DFT results

[r²SCAN+rVV10] LaBiZnO4 (P21), no spin: crystallographic density Dx = 7.10 g/cm3, E_coh = 4.98 eV atom⁻¹